DFT results

HfO<sub>2</sub> (space group Pca2<sub>1</sub>), substitutional fluorine impurity at the oxygen site neighboring a substitutional titanium impurity at the hafnium site, charge +2, spin 1/2, on the O site with 3 Hf at a mean 2.10 Å, about C1 symmetry, nucleus: O with 3 Hf at 2.01 to 2.20 Å, 4.98 Å from the atom with the most spin | PBEsol on HSE06 geometries (remark: the electron may be partly the host's own) | ¹⁷O A<sub>iso</sub> -2.51 MHz | anisotropic ¹⁷O hyperfine coupling constant b (A∥ = a + 2b) -4.77 MHz | ¹⁷O quadrupole coupling constant 1.53 MHz | Voronoi spin population of the atom 0.030 electrons
α-Al<sub>2</sub>O<sub>3</sub>, substitutional carbon impurity at the oxygen site neighboring a substitutional yttrium impurity at the aluminum site, charge 0, spin 1, about C1 symmetry, nucleus: O with 4 Al at 1.85 to 1.97 Å, 2.65 Å from the atom with the most spin | HSE06 | ¹⁷O A<sub>iso</sub> -15.4 MHz | anisotropic ¹⁷O hyperfine coupling constant b (A∥ = a + 2b) -3.75 MHz | ¹⁷O quadrupole coupling constant 2.17 MHz | EFG asymmetry parameter η 0.44 | Voronoi spin population of the atom 0.047 electrons | s-orbital spin population in the atom's PAW sphere 0.004 electrons